{"formula": "Ga2AlPAs2", "sg": "Imm2", "case": "(001) plane strained biaxially by +1%, remaining dimensions unchanged", "xc": "PBE", "hole mass (harmonic mean over directions) [m_e]": 0.165, "energy relative to the unstrained cell [meV/atom]": 2.001, "mean in-plane stress, positive in tension [GPa]": 1.502}
{"formula": "ordered WSe0.25S1.75", "sg": "Cm", "case": "(100) plane strained biaxially by -2.4%, remaining dimensions unchanged", "xc": "GFN1-xTB (tight binding)", "remark": "doubtful", "hole mass (harmonic mean over directions) [m_e]": 0.765}
{"formula": "KSc2AgS4", "sg": "P2/m", "xc": "PBE", "hole mass (harmonic mean over directions) [m_e]": 0.456}
{"formula": "Cu2InGaO4", "sg": "P-3m1", "case": "P = 6 GPa", "xc": "PW91", "remark": "doubtful", "hole mass (harmonic mean over directions) [m_e]": 2.943}
{"formula": "Cs2RbInF6", "sg": "Fm-3m", "case": "-3% uniaxial strain along [111]", "xc": "PBE+D3(BJ)", "remark": "doubtful", "hole mass (harmonic mean over directions) [m_e]": 1.886}
{"formula": "ordered Sc0.5Al0.5N", "sg": "P4/mmm", "case": "(110)-plane biaxial strain: +0.8%", "xc": "LDA", "hole mass (harmonic mean over directions) [m_e]": 0.251, "energy relative to the unstrained cell [meV/atom]": 1.848, "mean in-plane stress, positive in tension [GPa]": 3.759}
{"formula": "Nb2O5 (niobium pentoxide)", "sg": "P2/m", "case": "-2% [010] uniaxial strain", "xc": "r2SCAN", "hole mass (harmonic mean over directions) [m_e]": 1.786, "energy relative to the unstrained cell [meV/atom]": 7.170, "uniaxial stress, positive in tension [GPa]": -7.459}
{"formula": "cubic perovskite YAlO3", "sg": "Pm-3m", "xc": "PBEsol", "hole mass (harmonic mean over directions) [m_e]": 0.731, "shear modulus (Hill average) [GPa]": 149.9, "Young's modulus (Hill average) [GPa]": 364.9, "elastic constant C11 [GPa]": 406.4, "elastic constant C12 [GPa]": 119.7}